Calculated properties

1. Ru(0001) (clean surface), inhibitor layer of chlorotrimethylsilane (bound by SiMe3Cl → SiC3H8Cl* + ½ H2), slab cell with a surface area of 1.57 nm²: RPBE//r2SCAN+rVV10 (remark: r2SCAN+rVV10 missed its lab check on layers' densities and losses; a denser layer of further products may form; a molecule has in effect broken; another form might fill its gaps) ΔE per molecule added, θ = 0.6 → 1.9 nm⁻² 0.68 eV
2. amorphous InGaZnO4, In atom (bonded to 5 O; 3.47 Å from the defect) at an O vacancy (charge 0; the missing O was bonded to 2 Ga and 1 Zn; nearest metals Ga at 1.1 Å, Zn at 2.1 Å, Ga at 2.8 Å, Ga at 3.0 Å and Ga at 3.2 Å): DFT-r2SCAN (remark: such values missed their lab check, which had only other elements; a learned potential made the glass) ¹¹⁵In NMR quadrupolar coupling parameter C_Q -143 MHz, EFG asymmetry parameter η 0.50
3. amorphous SiO2 with 4.1×10¹⁴ OH/cm², reaction O-H* + O-Zr(NMe2)3* → (O)2Zr(NMe2)2* + HNMe2 (later ligand exchange; following O-H* + Zr(NMe2)4 → O-Zr(NMe2)3* + HNMe2; the grafted Zr is bonded to one O of the surface), lateral cell area of 1.45 nm²: r2SCAN+rVV10 (remark: one patch of a glass that a learned potential made) d(H–N) at the TS (bond formed) 1.45 Å, d(Zr–O) at the TS (bond formed) 2.94 Å, d(O–H) at the TS (bond cleaved) 1.09 Å, d(Zr–N) at the TS (bond cleaved) 2.15 Å, lower bound on the TS imaginary frequency 157 cm⁻¹
4. surface reaction NH3_ads → NH2_ads + H_ads on Mo(110) with 1.7 × 10¹⁴ cm⁻² of preadsorbed (CH3)3CN, lateral cell area: 1.75 nm²: rev-vdW-DF2 (remark: this method missed its lab check on clean surfaces' barriers; any barrier to entering the layer is left out) Ea,app (from the gas-phase reactant) -0.34 eV
5. hydroxyl-covered monoclinic HfO2(-111) with OH densities of 2.3 nm⁻² (terminal) and 2.3 nm⁻² (bridging), Si atom (in C4H12NSi; bonded to N and 2 C, and to O of the surface) of the adsorbed product of the step O-H* + SiMe2(NMe2)2 → O-SiMe2(NMe2)* + HNMe2, adsorbate coverage of 0.76 per nm²: HSE06 ΔSCF on r2SCAN+rVV10 geometries (remark: its lab check passed, but had no case like this; the product may have lower forms) binding energy Eb of the silicon 2p3/2 level with respect to the vacuum level of the surface without adsorbates (calibrated to one measured line) 106.06 eV
6. diamond cubic Si [Fd-3m], Pd on Si's site, charge +1, spin 1/2, about C3v symmetry, nucleus: Si with 4 Si at 2.35 to 2.37 Å, 7.83 Å from the atom with the most spin, mean of 3 alike: DD-PBE0 on HSE06 geometries Voronoi spin population of the atom 0.013 electrons
7. gas-phase reaction W(CO)5(thf) → W(CO)4(thf) + CO, thf: tetrahydrofuran: CCSD(T)//PBE0-D3(BJ) bond dissociation enthalpy, ΔH_298 146.9 kJ mol⁻¹